Computed values

ωB97X-D3(BJ) predicts that gaseous norbornadiene (name: bicyclo[2.2.1]hepta-2,5-diene) has a minimum bond length d_min(C–C) of 1.336 Å, a longest C–C bond distance of 1.553 Å, a shortest C–H bond distance of 1.092 Å and a longest C–H bond length of 1.101 Å.